Compound  Case  Theory  Remark  Mean ICOHP of the intact back bonds to O before the modification (surface W bonded to 1 Br of the added atoms) [eV]  Mean ICOHP of the intact back bonds to O after the modification (surface W bonded to 1 Br of the added atoms) [eV]
initially bare WO3(001) (monoclinic phase) + 1.8 HBr/nm² adsorbed  lateral cell area of 1.08 nm²  r2SCAN+rVV10  from a provisional projection  -6.62  -6.86